First-principles data

| compound | system | functional | remark | change in work function on coating [eV] |
|---|---|---|---|---|
| clean Re(0001) single-crystal surface | ordered monolayer of the carboxylic acid C9H18O2 (R-COOH → RCOO* + ½ H2, R = octyl), 3.81 molecules/nm², 1 per cell | optB88-vdW on rev-vdW-DF2 geometries | this kind of calculation missed its lab check; such changes were mostly too negative; noisy by about 0.05 eV | -1.59 |